CsZn4P2As in P4/mmm
functional: MS0
remark: doubtful: the gap is so narrow that the bands may be inverted
direction-averaged hole mass mh (harmonic mean): 0.295 m_0

La3Zn2Hg4 intermetallic in C2/m, using the La3Zn2In4 cell parameters
functional: PBEsol
density of states N(E) averaged over approximately EF ± 0.2 eV: 0.968 states/eV per atom

Hf2Pd2SiGe3 in Amm2
functional: PBEsol
formation energy: -0.49 eV/atom

magnesium zirconium nickel germanide (Mg2ZrNi4Ge) in P4/mmm
functional: PBEsol
stiffness matrix element C33: 147.5 GPa
stiffness matrix element C44: 48.54 GPa
Poisson's ratio (Hill): 0.368
longitudinal sound velocity vl (polycrystalline): 5.195 km/s
aggregate shear-wave velocity VS: 2.376 km/s
θD from the mean sound velocity: 333.1 K

FeTi2Ga2 intermetallic in P4/mbm, +3% biaxial strain in (001), no Poisson relaxation
functional: PBEsol
net magnetization: 0.20 Bohr magnetons per atom

β-MnB, +1.5% biaxial strain parallel to (010)
functional: r2SCAN-L
net magnetization: 1.01 Bohr magnetons per atom
observed: unstrained MnB (Pnma): saturation moment per atom = 0.96 μB (0 K)

Fe5Ga intermetallic in P4/mmm
functional: AM05
net magnetization: 1.96 Bohr magnetons per atom

MnPdPtNi intermetallic in Pmmm
functional: PET-OMat-S (machine-learned potential)
VRH shear modulus G: 73.84 GPa
Young's modulus E in the Hill approximation: 191.1 GPa
Poisson's ratio (Hill): 0.294
longitudinal sound velocity vl (polycrystalline): 4.516 km/s
aggregate shear-wave velocity VS: 2.438 km/s
θD from the mean sound velocity: 337.2 K

Hf2AlC MAX phase in P63/mmc
functional: optB88-vdW
density of states N(E) averaged over approximately EF ± 0.2 eV: 0.281 states/eV per atom

Nb4Ga3Al in Pmm2
functional: r2SCAN
θD from the mean sound velocity: 419.0 K

palladium cadmium gallium arsenide (Pd10CdGaAs2) in Pmmm, +1% biaxial strain in (100), no Poisson relaxation
functional: PET-OMAD-S (machine-learned potential)
strain energy: 3.323 meV per atom
average in-plane stress (tensile positive): 3.340 GPa

TaNbCN in R-3m, +3.6% uniaxial strain parallel to [0001]
functional: r2SCAN
cell parameter a: 3.120 Å
c: 32.01 Å
density: 11.07 g/cm^3
mean nearest-neighbour distance: 2.203 Å
d_min(Ta–first shell): 2.154 Å
distance from tantalum to the furthest atom in its first coordination sphere: 2.319 Å